Calculated properties

crystal & system & functional & remark & result \\
\hline
HCOOH* → CHOH* + O* on Rh(111) precovered with 1.3 hfac nm⁻² & 1.57 nm² cell, hfac: hexafluoroacetylacetonate & rev-vdW-DF2 & not checked against measurements & reaction energy (each species adsorbed separately) 0.16 eV \\
N2H4* → NH2NH* + H* on Ir(111) precovered with 2.9 PF3/nm² & A = 1.03 nm² & r2SCAN+rVV10//rev-vdW-DF2 & not checked against measurements & reaction energy (each species adsorbed separately) -0.29 eV \\
HCl* dissociation to Cl* and H* on the Al-terminated Ni2Al3(10-11) surface & - & rev-vdW-DF2 & not checked against measurements & reaction energy (each species adsorbed separately) -2.22 eV \\
reaction Al(N(CH3)2)(acac)* → Al(N(CH3)2)* + acac* on Al/Cu-terminated η2-CuAl(001) (axes b < c < a) & acac: acetylacetonate & optB88-vdW//rev-vdW-DF2 & this method puts whole depositions too far uphill & reaction energy (each species adsorbed separately) 0.79 eV \\
2×1-reconstructed Ge(001), otherwise H-terminated & reaction SnCl4(g) → SnCl3* + Cl* (dissociative adsorption; SnCl3 goes to the Sn atom and Cl to the Ge atom) at neighbouring atoms of two dimers in one row (bare Ge and bare Sn), surface supercell of 2.56 nm² & RPBE//r2SCAN+rVV10 & not checked against measurements & reaction energy (from the separated reactants to the product) -1.39 eV \\
reaction step from Al(CH3)3* and WBr5* to Al(CH3)3Br* and WBr4* on the W(110) facet & - & r2SCAN+rVV10//rev-vdW-DF2 & this method puts whole depositions too far uphill; a bond is so stretched that an adsorbate may be little more than its pieces & reaction energy (each species adsorbed separately) -1.23 eV \\
amorphous-phase SrTiO3 & reaction Sr-O + HCl → Sr-Cl + H-O of one molecule with one Sr-O bond, at one 2.48 Å bond chosen for a low-lying TS, where the attacked Sr has 7 O neighbors and the leaving O has 1 Ti and 3 Sr, at 96°, 98° and 156° to the bond & r2SCAN+rVV10 & this method missed its lab check on reaction energies; a learned potential made the glass; other bonds change too; the search is unsure in glasses with a metal; the molecule falls apart with no barrier; the attacked bond doesn't fully break & reaction energy (from the free gas and the empty glass, negative if favourable) -1.92 eV \\
organosilicate glass (SiCOH) with one methyl group to three Si (modelled as Si30C10O55H30) & reaction Si-O + HBr → Si-Br + H-O of one molecule with one Si-O bond, at one 1.63 Å bond picked for a low product, with the attacked Si bonded to 3 O and 1 C, and the leaving O to 2 Si at an angle of 151° to the bond & r2SCAN on r2SCAN+rVV10 geometries & the same calculation in r2SCAN+rVV10 missed its lab check on reaction energies; the glass is a bond-switching model & reaction energy (from the free gas and the empty glass, negative if favourable) -0.13 eV \\
loss of a C atom from CH3C* to the Al/Ru-terminated RuAl(110) surface, leaving CH3* + C* & - & r2SCAN+rVV10//rev-vdW-DF2 & not checked against measurements; the slab's lower magnetic state isn't used & reaction energy (each species adsorbed separately) 0.44 eV \\
Si(100)-(2×1):I with one I on each dimer atom & etch step (*Si)2(*SiI)SiI + F(g) → (*Si)2SiIF + *SiI• (F• breaking the Si-Si dimer bond), cell area 1.18 nm² & RPBE//r2SCAN+rVV10 & not checked against measurements; includes the strain of a crowded layer & reaction energy (from the separated reactants to the product) -2.72 eV \\
N2H4* → 2 NH2* on acac-precovered Ru(10-15) (1.8 acac/nm²) & 1.69 nm² cell, acac: acetylacetonate & rev-vdW-DF2 & not checked against measurements & reaction energy (each species adsorbed separately) -2.11 eV \\
otherwise clean GaP(110) & reaction H2(g) + Cl* → H* + HCl(g) (exchange with a surface group; the molecule's H atom bonds to the surface group's Cl atom, and the rest of the molecule stays on the surface) at a surface Ga atom, H on an adjacent P atom, 1.25 nm² surface cell & HSE06-D3(BJ)//r2SCAN+rVV10 & not checked against measurements & reaction energy (from the separated reactants to the separated products) 1.08 eV; reaction energy (from the separated reactants to the adsorbed products, before desorption) 0.52 eV; desorption energy of the gaseous product 0.55 eV \\